{"formula": "Zn2GeSiN4", "sg": "Pc", "case": "-0.5% biaxial strain in the (100) plane", "xc": "DFT-PBE", "longest distance from Zn to its first shell of neighbours [Å]": 2.098, "strain normal to the (100) plane [%]": 0.230}